DFT results

Formula  Case  Method  Remark  Core-level Mo 3d5/2 binding energy (from the Fermi level, calibrated to one measured line) [eV]  Core-level Mo 3d5/2 binding-energy shift (relative to the substrate's own line) [eV]
uncovered (110) face of molybdenum  surface Mo atom (bonded to H and 10 Mo, and to C of the adsorbate; level with the adsorbate-free surface's top heavy atom) beside reacted Hf(MeCp)2Me(OMe) (rearranged), coverage 0.65 per nm²  PBEsol ΔSCF on r2SCAN+rVV10 geometries  its lab check passed, but had no case like this; other products may be lower  227.72  -0.17